Calculated properties

Task: estimate the r2SCAN meta-GGA result for an O atom (bonded to 2 In and 2 Zn; to 2 In and 1 Zn without the defect; 2.93 Å from the defect) at an O vacancy (charge +2; the missing O was bonded to 2 Ga and 1 Zn; nearest metals Ga at 2.1 Å, Zn at 2.2 Å, Ga at 2.6 Å, Zn at 3.0 Å and In at 3.2 Å) in InGaZnO4 in the amorphous phase (remark: such values missed their lab check; a learned potential made the glass).
Answer: nuclear quadrupole coupling constant C_Q of ¹⁷O 2.31 MHz and electric field gradient asymmetry parameter 0.36